Simulation summary

Compound  Case  Theory  Remark  Binding energy per pair of adjacent layers [meV/Å²]
6-layer stack of WSe2 in AbA BcB AbA BcB CaC AbA stacking  sites labeled bottom to top, uppercase for anions and lowercase for cations  LDA  not checked against measurements; the LDA lacks long-range dispersion  12.44
a 5-layer stack of WS2 in AbA CaC BcB CaC AcA stacking  sites lettered from the bottom, anions in capitals  optB86b-vdW  not checked against measurements; this method probably binds layers somewhat too strongly  25.18